First-principles data

crystal	symmetry	case	theory	remark	smallest-magnitude principal value of the ²⁷Al hyperfine tensor [MHz]	aluminum-27 A-tensor principal value ranked second by magnitude [MHz]	largest-magnitude principal component of A(²⁷Al) [MHz]
aluminium nitride (AlN)	-	Al-site Y (YAl), charge +1, spin 1/2, about Cs symmetry, nucleus: Al with 4 N at 1.85 to 1.96 Å, 1.96 Å from the atom with the most spin	HSE06	the isotropic part lacks core polarization	-18.5	-21.0	-21.6
α-aluminum(III) oxide	-	N–Ga defect pair (NO–GaAl), charge 0, spin 1/2, about C1 symmetry, nucleus: Al with 5 O at 1.86 to 2.00 Å and 1 N at 1.89 Å, 1.89 Å from the atom with the most spin	HSE06	the isotropic part lacks core polarization	-19.0	-23.3	-23.5
β-Ga2O3	C2/m	Al on Ga's site next to Mg on Ga's site, charge +1, spin 1, on the Ga site with 6 O at a mean 2.00 Å and the Ga site with 6 O at a mean 2.00 Å, about C1 symmetry, nucleus: Al with 6 O at 1.88 to 2.00 Å, part of the defect, 4.9 Å from the atom with the most spin	HSE06	the isotropic part lacks core polarization	-6.80	-8.49	-8.57
ordered Hf0.5Zr0.5O2	Pc	C–Al defect pair (CO–AlHf), polar orthorhombic phase, Hf and Zr in alternate (001) planes, charge 0, spin 1/2, on the O site with 2 Hf and 1 Zr at a mean 2.11 Å, about C1 symmetry, nucleus: Al with 3 O at 1.77 to 1.85 Å and 1 C at 1.93 Å, part of the defect, 1.93 Å from the atom with the most spin	HSE06	the isotropic part lacks core polarization	-44.9	-49.5	-51.4